[rVV10] face-centered cubic argon (remark: doubtful): hole effective mass (harmonic mean over directions) = 2.210 m₀
[r2SCAN+D3(BJ)] As4Te3S3 (Cm), -1.2% biaxial strain in the (001) plane: hole effective mass (harmonic mean over directions) = 0.661 m₀, strain energy = 1.702 meV per atom, mean in-plane stress (negative in compression) = -0.883 GPa
[r2SCAN+D3(BJ)] magnesium metaborate (I4/m): hole effective mass (harmonic mean over directions) = 4.767 m₀
[rVV10] C7H8O2Se (P-1) (remark: doubtful): hole effective mass (harmonic mean over directions) = 2.799 m₀
[TASK] Hg3MgS4 (R3m): hole effective mass (harmonic mean over directions) = 0.287 m₀
[TASK] SeBr3 (Cm) (remark: doubtful): hole effective mass (harmonic mean over directions) = 3.270 m₀
[GGA-PBEsol] AuSc3O6 (P-1): hole effective mass (harmonic mean over directions) = 1.689 m₀
[GGA-PBEsol] Pb3BaS4 (P4/mmm): hole effective mass (harmonic mean over directions) = 0.147 m₀
[rVV10] C9H4Cl3IO (P-1), pressure: 6 GPa: hole effective mass (harmonic mean over directions) = 2.050 m₀
[rev-vdW-DF2] Ga5H9 (I4mm) (remark: doubtful): hole effective mass (harmonic mean over directions) = 0.819 m₀
[r²SCAN] Al8C2S7O (Cm), +1.5% biaxial strain in the (010) plane (remark: doubtful): hole effective mass (harmonic mean over directions) = 1.109 m₀
[GGA-PBEsol] InTaO4 (Cmcm), -2.4% biaxial strain in the (001) plane, other dimensions held: hole effective mass (harmonic mean over directions) = 1.418 m₀, strain energy = 10.44 meV per atom, mean in-plane stress (negative in compression) = -4.824 GPa
[GGA-PBEsol] Sn2SrRb2Se4 (C2/m), same cell size and shape as Rb2SrSn2S4 (remark: doubtful): hole effective mass (harmonic mean over directions) = 0.597 m₀
[GGA-PBEsol] CdTl2GeS4 (I-42m): hole effective mass (harmonic mean over directions) = 0.626 m₀, GH = 12.62 GPa, Young's modulus E in the Hill approximation = 33.65 GPa, C11 = 51.65 GPa, C12 = 19.78 GPa
[GGA-PBEsol] In2Ca2SrAs4 (P1), ordered, space group P1 (remark: doubtful: the gap is so narrow that the bands may be inverted): hole effective mass (harmonic mean over directions) = 0.186 m₀
[SOGGA] Mg8TiSi3Se16 (Pm): hole effective mass (harmonic mean over directions) = 0.737 m₀